compound & space group & system & theory & calculated band gap E_g [eV] \\
\hline
VBiO5 & C2/c & +1.5% biaxial strain in the (001) plane & r²SCAN50+SOC & 5.13 \\